DFT results

1. Ca-doped tetragonal (P42/nmc) HfO$_2$ with Ca on 3.12% of cation sites and compensating vacancies on 1.56% of O sites, lattice-matched to the polar phase's (001) plane under -2% biaxial strain, own minimum-energy orientation, cation disorder from a single Hf$_{31}$CaO$_{63}$ SQS: r2SCAN+rVV10 effective coordination number of Ca 6.7, average length of bonds to Ca 2.297 Å, effective coordination number of Hf 6.8, average length of bonds to Hf 2.129 Å, effective coordination number of O 3.4, average length of bonds to O 2.132 Å
2. amorphous Ga-Zn oxide (Ga:Zn = 5:1), Ga atom (with a share of the trapped electrons; neighbours O at 1.90, 1.92 and 1.99 Å; nearest metal Ga at 2.48 Å; 3.2 Å from the defect) at interstitial H (charge -1; as a hydroxyl; nearest metals Ga at 2.6 Å, Zn at 2.7 Å, Ga at 3.1 Å, Ga at 3.2 Å and Ga at 3.3 Å): r2SCAN ΔSCF (remark: not checked against measurements; a learned potential made the glass; metals trap two of the electrons, and in HSE06 such forms are almost never as stable as charge +1; includes a lasting rearrangement of the glass; without the cell's charged background, about 0.2 eV higher per unit of positive charge) core-electron binding energy shift ΔCEBE of Ga 2p from the Ga mean in the defect-free film -0.28 eV
3. Mn substituting for Ti with an associated O vacancy at the (100) 180° domain wall in the tetragonal phase of PbTiO$_3$, a and b lattice-matched to SrTiO$_3$, defect complex of charge 0 at fractional coordinates (0.5, 0.5, 0.5) and (0.5, 0.5, 0) of the nonpolar parent phase, one per 65 Å² of wall, flat-wall motion imposed: PBEsol on r2SCAN+rVV10 geometries (remark: not checked against measurements) activation energy for motion of an equal area of pristine domain wall 0.317 eV
4. 4H polytype of SiC (P6₃mc) with tin substituted for 2.08% of its silicon atoms (1.0×10²¹ dopants per cm³), neutral dopant in a periodic supercell, hexagonal site with 4 C neighbors, undoped r2SCAN lattice parameters, 3m site symmetry, without SOC: LAK on r2SCAN geometries (remark: not checked against measurements; another form is close in energy, and other methods may prefer it) rms electron–impurity matrix element times supercell volume at momentum transfer 1.18 Å⁻¹, 0.00 eV from the band edge 16 eV Å³
5. electron-induced dipolar dissociation of gaseous SiH(NCO) into SiH⁺ and NCO⁻: CCSD(T)//ωB97X-D3(BJ) (remark: not checked against measurements) thermodynamic threshold (T = 0 K) 9.03 eV
6. corundum (alumina), V$_{\mathrm{O}}$, charge 0, atom: Al with 5 O at 1.87 to 2.05 Å, 1.8 Å from the defect: PBEsol ΔSCF on r2SCAN geometries (remark: such values missed their lab check, which had only other elements) Al 2p core-level binding energy shift from the defect-free crystal -0.45 eV
7. zinc-blende SiGe (F-43m), interstitial Si, an ordered alloy, charge +1, spin 1/2, about C1 symmetry, nucleus: Si with 4 Ge at 2.38 to 2.40 Å, 3.47 Å from the atom with the most spin: DD-PBE0 on HSE06 geometries (remark: this charge is never the stable one; sensitive to the k-mesh; the isotropic part lacks core polarization) ²⁹Si a$_{iso}$ -17.8 MHz, A$_{dip}$(²⁹Si) (A∥ = A$_{iso}$ + 2A_dip) -0.68 MHz
8. cubic ordered InAs$_{0.25}$P$_{0.75}$ (P$\bar{4}$3m, no. 215), Sn$_{\mathrm{P}}$, chemically ordered alloy: HSE06 (remark: unreliable, as a larger cell changes the relaxation energy greatly; not checked against measurements) relaxation energy for electron capture in charge state 0 0.23 eV, ⟨ħω⟩ (e⁻ capture, initial q = 0) 20 meV
9. the gas-phase dissociative electron attachment e⁻ + MoCl2(OH) → MoCl2 + OH⁻: PBE0-D3(BJ)//ωB97X-D3(BJ) (remark: not checked against measurements) thermodynamic threshold (T = 0 K) 2.61 eV
10. gas-phase dissociative electron attachment e⁻ + SH(OiPr) → S(OiPr)⁻ + H: B2GP-PLYP-D3(BJ)//ωB97X-D3(BJ) (remark: not checked against measurements) thermodynamic threshold (T = 0 K) 1.54 eV
11. dissociative electron ionisation of an isolated ZrCl(OH) molecule into ZrCl⁺, neutral OH and 2 outgoing electrons: CCSD(T)//ωB97X-D3(BJ) (remark: not checked against measurements; a ground state's spin is unsure) thermodynamic threshold (T = 0 K) 12.32 eV
12. monoclinic (P21/c) HfO2 with Y on 3.12% of the cation sites and Ta on 3.12% of the cation sites, stress-free, one quasi-random Hf30YTaO64 cell: r2SCAN+rVV10 effective coordination number of Y 6.8, average length of bonds to Y 2.246 Å, effective coordination number of Hf 6.7, average length of bonds to Hf 2.126 Å, effective coordination number of Ta 6.6, average length of bonds to Ta 2.044 Å
13. adsorbed CO$_2$ on bare Ir(111), non-dissociative adsorption, θ = 0.98 nm⁻²: r2SCAN+rVV10 (remark: this method missed its lab check) adsorption energy, defined as E(adsorbate/surface) − E(surface) − E(free adsorbate) -0.26 eV
14. Pd2Si (P-62m), Pd on Si's site, the 1b Si site: r2SCAN + defect scattering theory (remark: not checked against measurements; the crystal distorts easily, so it may depend on the cell; may not be converged with the cell's size; a host atom left its site as it relaxed; may depend on the cell's size) direction-averaged residual resistivity per atomic percent in the dilute limit 88.1 μΩ cm per at.%, Δρ$_0$,a/c in the dilute limit 99.3 μΩ cm per at.%, Δρ$_0$,c per at.% in the dilute limit 65.9 μΩ cm per at.%
15. adsorbed TaH on Si-terminated TaSi$_2$(10$\bar{1}$2): rev-vdW-DF2 (remark: this method missed its lab check; the surface itself rearranges) formation energy from bulk Ta and gaseous H$_2$ 0.32 eV
16. Br-covered Ag(100) at a coverage of 6.0 Br atoms/nm², starting from the clean surface, A = 1.33 nm² per surface cell: r2SCAN+rVV10 (remark: this method missed its lab check on level shifts) WF 5.64 eV, Φ(modified) − Φ(unmodified) 1.37 eV
17. monoclinic Al$_8$Mo$_3$ (C2/m, no. 12), V$_{\mathrm{Al}}$, the 4i Al position whose shortest interatomic distance is 2.55 Å, to Mo, lattice parameter β = 101°: r2SCAN ΔV$_{rel}$, 220-site supercell -6.3 Å3, shortest vacancy–Mo distance 2.59 Å
18. SiO2 on Si(001), Si dangling bond (backed by three Si, a model of the Pb1 centre) near the interface, 0.6 Å into the Si from interface 2, total charge 0, reaction: Si-H + HF → Si-F + H2: RPBE (remark: one path at one site in one model; the products have a lower arrangement; not checked against measurements) final-state energy relative to the isolated neutral passivated site and gas-phase HF 0.02 eV
19. amorphous In-Ga oxide (In:Ga = 3:1), In atom (with a share of the trapped electrons; neighbours O at 2.12, 2.12, 2.20 and 2.30 Å; nearest metal In at 2.84 Å; 4.92 Å from the defect) at interstitial H (charge -1; as a hydroxyl; nearest metals In at 2.6 Å, In at 2.7 Å, In at 2.8 Å, In at 2.9 Å and In at 3.1 Å): r2SCAN (remark: a learned potential made the glass; it may ionize in a larger cell; metals trap two of the electrons, and in HSE06 such forms are almost never as stable as charge +1) change in atomic-sphere s occupancy Δn$_s$ (same atom, with the defect minus without) 0.10
20. Mn-doped tetragonal (P42/nmc) ZrO$_2$ with Mn on 3.12% of cation sites and compensating vacancies on 1.56% of O sites, no applied stress, one SQS realization with cell contents Zr$_{31}$MnO$_{63}$: r2SCAN+rVV10 average Born effective charge of Mn 2.55 e, average Born effective charge of Zr 5.42 e, average Born effective charge of O -2.71 e
21. the reactant complex of the gas-phase reaction Al(CH3)3 + SiH(OSiH3)3 → AlH(CH3)2 + Si(CH3)(OSiH3)3, singlet; second reactant: a molecular model of a hydride; surface modeled: silica: ωB97X-D3(BJ) entropy change from the isolated reactants at 298 K and 1 bar -187.9 J/(mol K), Al–O distance for the extra bond between the two reactants 2.03 Å, Mayer bond order (MBO) of the additional Al–O bond linking the reactants 0.36, q$_{Hirshfeld}$ (first reactant fragment) -0.22 e
22. amorphous HfO2 with 6.7 OH per nm², reaction HfCl4 → HfCl3* + Cl* at a full inhibitor layer of HCOOH (bound by HCOOH + OH* → CHO2* + H2O; 6.7 per nm²), less one molecule per cell,, 1.19 nm² cell: rev-vdW-DF2//r2SCAN+rVV10 (remark: not checked against measurements; from a constrained structure, not a true saddle; one patch of a glass that a learned potential made) saddle-point energy relative to the isolated reactants 0.00 eV, E$_{TS}$ − E$_{IS}$, with the adsorbed state as initial state (IS) 1.08 eV, change in transition-state energy due to the inhibitor (inhibited − uninhibited, most favorable site on each) 1.76 eV
23. CH$_2$NH adsorbate on the Hf/N-terminated HfN(100) facet: optB88-vdW//rev-vdW-DF2 (remark: the same calculation in rev-vdW-DF2 missed its lab check) energy of adsorption (negative = exothermic) -2.14 eV, energy of formation from CH$_4$(g), NH$_3$(g) and H$_2$(g) 0.21 eV
24. amorphous Ta$_2$O$_5$ with 4.7 OH per 100 Å² of surface, reaction MoCl5 → MoCl4* + Cl* (with one of the surface's O pulled off it and onto the Mo in the product's settled form), slab cell with a surface area of 1.27 nm²: ωB97M-V//r2SCAN+rVV10 (remark: not checked against measurements; one patch of a glass that a learned potential made; other bonds change too; the slab has a lower form) ΔE$_{rxn}$ (separated reactants → adsorbed products, surface annealed) -3.10 eV